## Hf2PtSi3 (Fmmm)
GGA-PBEsol results
density of states within about 0.4 eV of the Fermi energy: 0.324 states/eV per atom

## Zr2TiN2 (C2/m), neutral Ti-on-Zr antisite (4-fold site), 30-atom cell
optPBE-vdW results
density of states within about 0.4 eV of the Fermi energy: 0.469 states/eV per atom